Calculated properties

According to TASK, Fe_In defect near the interface between amorphous HfO2 and the amorphous In3GaZn2O8 beneath it (0.7 Å from interface 2 in a-In3GaZn2O8, coordinated by 6 O) (remark: one site in one model; shallow levels aren't counted; includes a wider rearrangement of the stack) has a stable charge state at the VBM of amorphous In3GaZn2O8 of 1 e and an equilibrium defect charge in the n-type limit, EF = EC of amorphous In3GaZn2O8 of 0.00 e.
At the HISS level, interstitial O near the interface of amorphous Al2O3 on amorphous In3GaZn2O8 (1.5 Å into the amorphous Al2O3 from interface 2, bonded to 2 O at charge +2, bonded to 2 Al + 1 Ga at charge -2) (remark: one site in one model; shallow levels aren't counted; the defect moves or rebonds away from this site; its depth differs with its charge) shows a stable charge state at the VBM of amorphous In3GaZn2O8 of 2 e and an equilibrium defect charge in the n-type limit, EF = EC of amorphous In3GaZn2O8 of -2 e.